With AM05, we obtain for the (11-20) facet of BiMnCsCl6 [P312, No. 149] (10.2 Å film) an electron affinity of 3.56 eV. With DFT-PBEsol, we obtain for Sb substituting for Pb (site 3 of 3) in Pb3Hf2SnO9 [P3m1] (1 in 9) a substitution energy E_sub of 2.06 eV. Calculations on the neutral vanadium vacancy (Vac_V) in VInMg2O6 [R3, No. 146] (40-atom cell, from the pure elements) with DFT-HSE06 (remark: doubtful: it includes the strain energy of another functional's geometry) yield an E_f of 15.73 eV. With r²SCAN+rVV10, we obtain for Ge3Bi2S6 [R3m, No. 160] a density of states N(E) averaged over approximately EF ± 0.4 eV of 0.171 states/eV per atom. Calculations on the (10-10) facet of BiNaK2 [P63/mmc, No. 194] (14.8 Å film) with DFT (LDA) yield a work function Φ of 2.68 eV. With DFT-HSE06, we obtain for the (0 1 0) facet of Al2GaB2N5 [Imm2, No. 44] (21.4 Å film) an average nearest-neighbor distance ⟨dNN⟩ of 1.675 Å, a film thickness measured between the outermost atomic centers of 19.59 Å and a separation of the closest pair of atoms of 1.542 Å. With DFT-PBEsol, we obtain for the (1 0 0) facet of IrCr [Cmmm, No. 65] (5.7 Å film) a net magnetization of 0.21 μB per atom. Calculations on Ge at the As position (Ge_As) (next to 2 Al and 2 In) in AlIn2As3 [C2221, No. 20] (1 in 12) with DFT-HSE06 yield a calculated maximum gap around the Fermi energy of 0.860 eV and a calculated energy gap between occupied and unoccupied states of 0.000 eV. With WC, we obtain for a (110)-cut slab of ZrPbF6 (about 9 Å thick, with Br for the outermost F) a VBM depth below vacuum of 7.13 eV. Calculations on neutral C on the N site (C_N) (next to 6 Ti) in Cr2Ti2CN3 [R-3m, No. 166] (32-atom cell, from the pure elements) with DFT-HSE06 (remark: doubtful: it includes the strain energy of another functional's geometry) yield an E_f of 1.39 eV. With DFT-HSE06, we obtain for P at the Se position (P_Se) (site 3 of 4) in RuW2Se4 [P-1, No. 2] (1 in 16) a calculated maximum gap around the Fermi energy of 0.859 eV and a calculated energy gap between occupied and unoccupied states of 0.000 eV. With DFT-r2SCAN, we obtain for a (001)-cut slab of Al2Cr (about 12 Å thick, with Mg for the outermost Al) (remark: doubtful) a work function Φ of 4.16 eV.